DFT results

Task: estimate the HSE06 ΔSCF on r²SCAN+rVV10 geometries result for an O atom (bonded to C and Ti; one of 3 alike) of gaseous (cyclopentadienyl)trimethoxotitanium (TiCp(OMe)3) (free gas-phase molecule).
Answer: O 1s core ionization energy (vacuum-level reference, calibrated using one measured peak) 536.51 eV and ΔBE(O 1s) vs. gas-phase H2O (reference O bonded to 2 H) -3.39 eV

Q: What does r²SCAN ΔSCF on r²SCAN+rVV10 geometries give for a surface O atom (bonded to 2 Hf, and to Hf of the adsorbate; 0.6 Å below the adsorbate-free surface's top heavy atom) beside the adsorbed product of the step O-H* + (O)2Hf(NMe2)2* → (O)3Hf(NMe2)* + HNMe2 (earlier: Hf(NMe2)4 binds at O-H and loses NMe2 as HNMe2, then the grafted group loses NMe2 as HNMe2 to another O-H) on hydroxylated monoclinic HfO2(-111) surface (2.3 terminal OH/nm², 2.3 bridging OH/nm²) (surface coverage 0.76 nm⁻²) (remark: its lab check passed, but had no case like this; the product may have lower forms)?
A: The O 1s XPS binding energy referred to the vacuum level of the surface before adsorption and calibrated to a single measured peak is 535.17 eV, the O 1s binding energy shift relative to the substrate peak is -0.03 eV, the initial-state term of ΔEB(O 1s) relative to the substrate line is -0.13 eV and the relaxation contribution to the O 1s chemical shift with respect to the substrate peak is 0.10 eV.

Q: What does ωB97M-V/SMD//B3LYP-D4 with 12 explicit outer waters give for aqueous [Zn(HO2)3(H2O)2]⁻ (trigonal bipyramidal, singlet, ligand bound by 3 O, protonated at O ×3; ligand, in any protonation state: peroxide)?
A: The intrinsic atomic orbital charge summed over the explicit outer waters is -0.27 e.

Task: estimate the HSE06-D3(BJ)//r²SCAN+rVV10 result for the etch reaction NiF2(s) + Hacac(g) → NiF(acac)(g) + HF(g) of bulk solid NiF2 (P42/mnm) (remark: only r2SCAN+rVV10 has a lab check's verdict).
Answer: overall ΔE per removed atom 2.41 eV

Q: What does transition-state theory on rev-vdW-DF2//r²SCAN+rVV10 give for the reaction Si2H6(g) → Si2H5* + H* (dissociative adsorption) at the two atoms of one dimer (bare Si and bare Si) on otherwise hydrogen-terminated Si(001) 2x1 surface (cell cross-section 2.36 nm² parallel to the surface) (remark: r2SCAN+rVV10 missed its lab check on barriers)?
A: The log10(rate/s⁻¹) per free site from the gas at 1 Torr, 400 °C is 2.8, the log10(rate/s⁻¹) per free site from the gas at 1 Torr, 600 °C is 2.6, the log10(rate/s⁻¹) per free site from the gas at 1 Torr, 800 °C is 2.5, the log10(rate/s⁻¹) per free site from the gas at 1 Torr, 1000 °C is 2.4, the common logarithm of the rate constant in s⁻¹ for the adsorbed reactant to cross the barrier at 400 °C is 10.9 and the common logarithm of the rate constant in s⁻¹ for the adsorbed reactant to cross the barrier at 600 °C is 11.2.

Q: What does ωB97X-D3(BJ) give for gaseous SiH(NHMe) (name: hydrido(methylamido)silicon)?
A: The zero-point vibrational energy is 1.708 eV, the lowest harmonic wavenumber ν̃_min is 195 cm^-1 and the highest harmonic frequency ω_max is 3623 cm^-1.

Q: What does ωB97M(2) with measured sublimation enthalpies give for the reaction Ru(cymene)(chd)(g) + 8 N2H4(g) → Ru(s) + 16 HCN(g) + 19 H2(g) (chd: 1,3-cyclohexadiene, cymene: p-cymene) (remark: the same calculation in ωB97M-V missed its lab check)?
A: The ΔH(298 K) of reaction is 13.77 eV.

Q: What does transition-state theory on optB88-vdW//r²SCAN+rVV10 give for the reaction Ru(C6H6)(chd) → Ru(chd)* + C6H6* (Ru(C6H6)(chd) = (benzene)(1,3-cyclohexadiene)ruthenium) at a full inhibitor layer of acetylacetone (enol) (bound by Hacac → C5H7O2* + ½ H2; 3.4 per nm²), less one molecule per cell, on clean TiN (100) facet (10 Pa gas pressure, 1.78 nm² cell) (remark: not checked against measurements; from a constrained structure, not a true saddle; its electronic state is in doubt; with estimated vibrations)?
A: The activation energy for reaction out of the adsorbed state from the Arrhenius equation at 250 °C is 1.47 eV, the common logarithm of the forward reaction rate coefficient (per second, from the adsorbed state) at 250 °C is -1.1 and the lg(rf / s⁻¹) per site, reverse reaction excluded, T = 250 °C is -8.8.

Task: estimate the r²SCAN result for a Ga atom (bonded to 4 O; to 5 O without the defect; 2.31 Å from the defect) at an O vacancy holding one H (charge -1; as H on metal; the missing O was bonded to 1 In, 1 Ga and 1 Zn; nearest metals Zn at 1.6 Å, In at 2.0 Å, Ga at 2.5 Å, Zn at 3.1 Å and Zn at 3.5 Å) in a-InGaZnO4 cooled at a rate of 270 × 10¹² K/s (remark: not checked against measurements; a learned potential made the glass; it may ionize in a larger cell; metals trap two of the electrons, and in HSE06 such forms are almost never as stable as charge +1; includes a lasting rearrangement of the glass; without the cell's charged background, about 0.2 eV higher per unit of positive charge; with the core hole its sign may differ).
Answer: initial-state Ga 1s core-level binding energy shift relative to the Ga average in the defect-free film -0.17 eV and Ga 1s binding energy shift in the initial-state approximation, relative to the same atom without the defect 0.03 eV

Q: What does r²SCAN on r²SCAN+rVV10 geometries give for a C atom (in C3H7ClSi; bonded to 2 H and 2 C) of the adsorbed product of the step O-H* + O-Si(nPr)Cl2* → (O)2Si(nPr)Cl* + HCl (earlier: Si(nPr)Cl3 binds at O-H and loses Cl as HCl) on a-SiO2 with OH coverage of 4.1 nm⁻² (surface coverage 0.69 nm⁻²) (remark: one small patch, and a learned potential made the glass; the surface is metastable, as it has a lower form; the product may have lower forms)?
A: The ground-state partial charge on C from Bader analysis is -0.01 e, the Bader charge on core-ionised C, counting the hole's positive charge is -1.07 e and the core-hole-induced increase in the adsorbate's Bader electron count (overestimates CT) is 0.08.

Q: What does RPBE//rev-vdW-DF2 give for AlH2Br adsorbate on Al3Ti(110), Al-terminated (remark: the same calculation in rev-vdW-DF2 missed its lab check)?
A: The chemisorption or physisorption energy (negative if bound) is -1.46 eV and the E_form (ref. Al(s), HBr(g), H2(g)) is -1.67 eV.

Q: What does r²SCAN give for an In atom (bonded to 6 O; 3.89 Å from the defect) at an O vacancy (charge +2; the missing O was bonded to 1 In, 1 Ga and 2 Zn; nearest metals Zn at 1.9 Å, In at 2.4 Å, Zn at 2.8 Å, Ga at 2.8 Å and Ga at 3.6 Å) in amorphous indium gallium zinc oxide with an atomic ratio of In:Ga:Zn = 2:1:1 (remark: such values missed their lab check, which had only other elements; a learned potential made the glass; includes a lasting rearrangement of the glass)?
A: The ¹¹⁵In quadrupolar coupling constant C_Q is -191 MHz and the η (EFG) is 0.87.